DFT results

When TiNbSi4 (Amm2) (+3% uniaxial strain along [001]) is calculated with PBEsol, the average volume per atom is 14.5 A^3/atom.
When S8 Sn3 Zr1 (R-3m, no. 166) is calculated with PW91, the average electron effective mass is 0.45 m_e.
When Ba1 Bi1 Na1 O6 Ti1 (F-43m, no. 216) is calculated with PBE, the average volume per atom is 13.8 A^3/atom.
When hafnium(IV) silicate (HfSiO4) (Cmmm, no. 65) (keeping the TiSiO4 lattice) is calculated with PBEsol, the computed band gap is 1.65 eV. As measured, unstrained HfSiO4 (amorphous) has a band gap of 6.0 eV.
We ran PBEsol on Ge1 Ni3 O1 S4 (P-6m2, no. 187) and found that its near-Fermi-level density of states (DOS, window half-width ≈ 0.2 eV) is 0.691 states/eV per atom.
We ran PBE on ordered Mg0.5Zn0.5O (P-4m2, no. 115) (under biaxial strain of +2.4% in the (001) plane, other dimensions fixed) and found that its computed band gap is 1.78 eV. When Mg0.5Zn0.5O (alloy) is measured, the band gap is 4.5 eV (film).
We ran PET-OMat-S (machine-learned potential) on Mn2HgPb (P4/mmm) (remark: not the ground state) and found that its bulk modulus is 44 GPa.
We ran PBEsol on Ba2 Ca1 S6 W1 (I4/m, no. 87) (-1% equibiaxial strain in (001)) and found that its strain energy Es is 1.567 meV per atom and its ⟨σ∥⟩ (tension positive) is -1.009 GPa.
When Mo1 N4 Ti1 V2 (P3m1, no. 156) (ordered, space group P3m1, 4% unlike pairs) is calculated with PBEsol, the near-Fermi-level density of states (DOS, window half-width ≈ 0.4 eV) is 0.426 states/eV per atom and the energy per atom referenced to the P3m1-ordered phase with 9% unlike pairs is 4.341 meV per atom.
When a two-dimensional structure of ordered GaSe0.75S0.25 is calculated with r2SCAN, the ΔHf is -0.70 eV per atom.
We ran r²SCAN+D3(BJ) on calcium hydride bromide (CaHBr) (P4/nmm, no. 129) (-1% equibiaxial strain in (001)) and found that its computed direct band gap is 4.546 eV.
When ordered Ta0.5Nb0.5As0.5P0.5 (Imm2, no. 44) is calculated with r2SCAN, the distance from Ta to its farthest first-shell neighbor is 2.616 Å.